Computed values

compound  symmetry  case  method  remark  result
Ni$_2$Ir$_4$Ti$_2$B  I4/mmm  -  DFT-r2SCAN  -  elastic stiffness c33 384.2 GPa; elastic stiffness c44 84.36 GPa; Poisson's ratio (Voigt–Reuss–Hill average) 0.330; aggregate compressional wave velocity V$_P$ 5.372 km s⁻¹; polycrystalline transverse sound velocity 2.704 km s⁻¹; Θ$_D$ (elastic) 385.1 K
AlZn$_4$Zr$_5$  P4/mmm  -  DFT-HSE06  doubtful: it relaxed to a cell whose proportions differ from the given one's by over 8%  elastic stiffness c33 130.1 GPa; elastic stiffness c44 79.95 GPa; Poisson's ratio (Voigt–Reuss–Hill average) 0.323; aggregate compressional wave velocity V$_P$ 5.056 km s⁻¹; polycrystalline transverse sound velocity 2.583 km s⁻¹; Θ$_D$ (elastic) 324.9 K
Sn$_2$PdPt$_3$Y$_2$  P3m1  at the lattice parameters of Y$_2$Pt$_3$PdGa$_2$  DFT-r2SCAN  -  elastic stiffness c33 222.3 GPa; elastic stiffness c44 69.98 GPa; Poisson's ratio (Voigt–Reuss–Hill average) 0.346; aggregate compressional wave velocity V$_P$ 4.764 km s⁻¹; polycrystalline transverse sound velocity 2.311 km s⁻¹; Θ$_D$ (elastic) 291.5 K
Ruddlesden-Popper dibarium stannate  I4/mmm  -  DFT-PBEsol  -  elastic stiffness c33 204.6 GPa; elastic stiffness c44 42.92 GPa; Poisson's ratio (Voigt–Reuss–Hill average) 0.287; aggregate compressional wave velocity V$_P$ 5.226 km s⁻¹; polycrystalline transverse sound velocity 2.858 km s⁻¹; Θ$_D$ (elastic) 374.9 K
Mo3Au2  I4/mmm  -  DFT-PBEsol  -  elastic stiffness c33 303.1 GPa; elastic stiffness c44 99.12 GPa; Poisson's ratio (Voigt–Reuss–Hill average) 0.369
AlBP$_2$  R3m  at the lattice parameters of AlBAs$_2$  DFT-PBEsol  -  elastic stiffness c33 179.5 GPa; elastic stiffness c44 53.36 GPa; Poisson's ratio (Voigt–Reuss–Hill average) 0.136; aggregate compressional wave velocity V$_P$ 7.718 km s⁻¹; polycrystalline transverse sound velocity 5.009 km s⁻¹; Θ$_D$ (elastic) 623.0 K
KLaF$_4$  P4/mmm  at the lattice parameters of LaAgF$_4$  DFT-r2SCAN  -  elastic stiffness c33 104.0 GPa; elastic stiffness c44 26.74 GPa; Poisson's ratio (Voigt–Reuss–Hill average) 0.326; aggregate compressional wave velocity V$_P$ 5.359 km s⁻¹; polycrystalline transverse sound velocity 2.723 km s⁻¹; Θ$_D$ (elastic) 361.6 K
W$_7$Ta  I4/mmm  -  DFT-r2SCAN  -  elastic stiffness c33 521.5 GPa; elastic stiffness c44 137.3 GPa; Poisson's ratio (Voigt–Reuss–Hill average) 0.294; aggregate compressional wave velocity V$_P$ 5.141 km s⁻¹; polycrystalline transverse sound velocity 2.779 km s⁻¹; Θ$_D$ (elastic) 365.6 K